crystal & case & method & result \\
\hline
IrO2 & sheet, two layers, parallel, O over O & GGA-PBEsol & density of states within about 0.2 eV of the Fermi level 0.829 states/eV per atom \\
GeSc2Se2Te2 & two-dimensional structure, bilayer, one layer rotated by 180°, Se directly above Te & rev-vdW-DF2 & lattice constant a 3.963 Å; mean distance to the nearest neighbour 2.721 Å; height between the outermost atoms 25.51 Å; spacing of the two layers' centres 14.67 Å \\